Simulation summary

1. Bi2(SeO3)3 (space group Pnma, orthorhombic), (001) surface: r²SCAN surface energy γ 0.2 J m-2
2. As3TeSe6 (space group P21/m, monoclinic), (001) surface: r2SCAN+rVV10 (remark: perhaps lowered by a distortion) surface energy γ 0.3 J m-2
3. SmMn2Ge2 (space group I4/mmm), (001) surface: r²SCAN surface energy γ 1.4 J m-2
4. HgZn7In8P8S8 (space group P1, triclinic), (-341) surface: r²SCAN surface energy γ 0.6 J m-2
5. MgSnSb2 (space group I-42d), (112) surface: r²SCAN surface energy γ 0.5 J m-2
6. LaPdGa (space group Pnma, orthorhombic), (210) surface: r²SCAN surface energy γ 1.0 J m-2
7. Ir32In15AlB32 (space group C2/m, monoclinic), (11-1) surface: r²SCAN surface energy γ 1.4 J m-2
8. NaSrFeF6 (space group P212121), (012) surface: GGA-PBEsol surface energy γ 0.4 J m-2
9. LaPt5 (space group P6/mmm, hexagonal), (30-31) surface: r²SCAN surface energy γ 1.7 J m-2
10. NiZr2S4 (space group Cm), (100) surface, no spin: r²SCAN (remark: may be polar) surface energy γ 0.3 J m-2
11. Ta6W (space group R-3, rhombohedral), (10-10) surface: GGA-PBEsol surface energy γ 2.9 J m-2
12. AgV2O6 (space group P-1, triclinic), (01-2) surface: r²SCAN surface energy γ 0.5 J m-2